Calculated properties

At the r²SCAN level, pentaniobium trisilicide (10$\bar{1}$1) (P6$_3$/mcm, no. 193) (top layer half a layer of Nb, then Si) shows a work function of 3.88 eV.

According to r²SCAN, Al$_3$Hf$_2$ (111) (Fdd2, no. 43) (top layer HfAl, then Hf) has a work function of 4.11 eV.